Simulation summary

| Compound | Method | Remark | Result |
|---|---|---|---|
| AlAs1−xPx (x = 0.25)/AlxGa1−xAs (x = 0.4375) heterostructure, strained to GaAs (001) | HSE06+SOC | - | electron barrier from the first layer into the second 0.391 eV; hole barrier from the first layer into the second -0.416 eV; theoretical first layer's gap 1.941 eV; theoretical second layer's gap 1.916 eV |
| InxGa1−xP (x = 0.875)/InxAl1−xAs (x = 0.625) heterostructure, strained to InP (110) | HSE06+SOC | - | electron barrier from the first layer into the second 0.110 eV; hole barrier from the first layer into the second -0.262 eV; theoretical first layer's gap 1.314 eV; theoretical second layer's gap 1.162 eV |
| GaAs1−xPx (x = 0.0625)/In0.625Ga0.375As0.25P0.75 heterostructure, strained to GaAs0.9375P0.0625 (001) | HSE06+SOC | - | electron barrier from the first layer into the second -0.134 eV; hole barrier from the first layer into the second 0.185 eV; theoretical first layer's gap 1.385 eV; theoretical second layer's gap 1.435 eV |
| KNbO3/SrSnO3 heterostructure, strained to SrSnO3 (001) | a dielectric-dependent hybrid+SOC | this method failed a lab check: barrier for electrons | electron barrier from the first layer into the second 0.751 eV |
| Al0.4375Ga0.5625As/Al0.875Ga0.125As on GaAs(001) | HSE06+SOC | - | electron barrier from the first layer into the second -0.209 eV; hole barrier from the first layer into the second 0.258 eV; theoretical first layer's gap 1.916 eV; theoretical second layer's gap 1.965 eV |
| In0.625Al0.375As/In0.4375Ga0.5625As0.875P0.125 on InP(001) | HSE06+SOC | - | electron barrier from the first layer into the second -0.267 eV; hole barrier from the first layer into the second -0.161 eV; theoretical first layer's gap 1.149 eV; theoretical second layer's gap 0.720 eV |
| PbZrxTi1−xO3 (x = 0.5)/KNbO3 heterostructure, strained to GdScO3 (001) | a dielectric-dependent hybrid+SOC | this method failed a lab check: barrier for electrons | electron barrier from the first layer into the second -1.091 eV |
| InAs1−xSbx (x = 0.375)/AlxGa1−xSb (x = 0.1875) heterostructure, strained to GaSb (001) | HSE06+SOC | a layer has next to no gap | electron barrier from the first layer into the second 0.873 eV; hole barrier from the first layer into the second -0.095 eV; theoretical first layer's gap 0.022 eV; theoretical second layer's gap 0.800 eV |
| BiAlO3/CaHf0.25Ti0.75O3 on BiAlO3(001) | a dielectric-dependent hybrid+SOC | this method failed a lab check: barrier for electrons | electron barrier from the first layer into the second 0.084 eV |
| InxGa1−xP (x = 0.75)/InP heterostructure, strained to InP (001) | HSE06+SOC | - | electron barrier from the first layer into the second -0.042 eV; hole barrier from the first layer into the second 0.089 eV; theoretical first layer's gap 1.337 eV; theoretical second layer's gap 1.384 eV |
| InxAl1−xSb (x = 0.1875)/InSb heterostructure, strained to InAs0.25Sb0.75 (001) | HSE06+SOC | - | electron barrier from the first layer into the second -0.705 eV; hole barrier from the first layer into the second -0.312 eV; theoretical first layer's gap 1.123 eV; theoretical second layer's gap 0.106 eV |
| AlAs0.5Sb0.5/InP on InP(001) | HSE06+SOC | - | electron barrier from the first layer into the second -0.621 eV; hole barrier from the first layer into the second 0.439 eV; theoretical first layer's gap 1.566 eV; theoretical second layer's gap 1.384 eV |